[r²SCAN] tetragonal Hf2 Rh1 Zr1 (space group P4/mmm): σ_abs/V for a small spherical nanoparticle in water at λ = 400–700 nm = 17 μm²/μm³, σ_abs/V for a small spherical nanoparticle in water at λ = 700–1350 nm = 4.7 μm²/μm³
[r²SCAN] orthorhombic In3 Mg2 Rh1 (space group Pmma): L* (CIELAB colour) = 84, CIELAB a* = -1, b* coordinate in CIELAB colour space = 3, metric chroma C*ab = 3
[r²SCAN] tetragonal Hf2 Mg1 Sc1 (space group P4mm): modulus of rigidity = 41.6 GPa, Young's modulus = 104 GPa, lateral contraction ratio ν = 0.25, mass density = 7.73 g/cc, bulk modulus B = 70.0 GPa, universal elastic anisotropy index = 2.5
[r²SCAN] orthorhombic K1 Na2 Np1 O4 (space group Fmmm): nearest-neighbour bond length d(Np–O) = 1.97 Å, nearest-neighbour bond length d(Na–O) = 2.38 Å, nearest-neighbour bond length d(K–O) = 2.57 Å
[r²SCAN+rVV10] Ba3Bi2F (space group Cmcm): average net Bader charge per Ba atom = 1.32 e, average net Bader charge per Bi atom = -1.53 e, average net Bader charge per F atom = -0.88 e
[r²SCAN] orthorhombic Ag1 Ca1 Pd1 (space group Imma): product of resistivity and electron mean free path along the least favourable axis = 18.5 ×10⁻¹⁶ Ω m²
[r²SCAN] tetragonal Ac1 Ge1 N5 Th2 (space group I4/mcm): basal-plane hole effective mass = 0.54 m0, effective mass of holes in the c direction = 5.1 m0
[r²SCAN] monoclinic Cu4 Pd1 Zn1 (space group C2/m): interband part of Im ε(ω) at a photon energy of 0.5 eV = 60, interband part of Im ε(ω) at a photon energy of 0.75 eV = 37, interband part of Im ε(ω) at a photon energy of 1 eV = 27, interband part of Im ε(ω) at a photon energy of 1.25 eV = 22, interband part of Im ε(ω) at a photon energy of 1.5 eV = 11, interband part of Im ε(ω) at a photon energy of 2 eV = 10
[r²SCAN] orthorhombic Al1 Au2 Mg3 (space group Immm): elastic stiffness C11 = 88.1 GPa, elastic stiffness C12 = 64.0 GPa, elastic stiffness C13 = 60.1 GPa, elastic stiffness C22 = 95.9 GPa, elastic stiffness C23 = 47.2 GPa, elastic stiffness C33 = 150 GPa
[r²SCAN] LaAlSn2 (space group P4/mmm): modulus of rigidity = 33.6 GPa, Young's modulus = 85.1 GPa, lateral contraction ratio ν = 0.27, mass density = 6.49 g/cc, bulk modulus B = 60.7 GPa, universal elastic anisotropy index = 0.34
[r²SCAN] tetragonal Pd7 Ta1 (space group I4/mmm): elastic stiffness C11 = 274 GPa, elastic stiffness C12 = 158 GPa, elastic stiffness C13 = 164 GPa, elastic stiffness C33 = 264 GPa, elastic stiffness C44 = 100 GPa, elastic stiffness C66 = 101 GPa
[r²SCAN+U] BaPuTi2O6 (space group P4/mmm): size of the spin moment per plutonium atom with spin-orbit interaction included = 4.60 Bohr magnetons, size of the spin moment per titanium atom with spin-orbit interaction included = 0.34 Bohr magnetons, total spin mag. moment incl. SO coupling = 5.85 μB per formula unit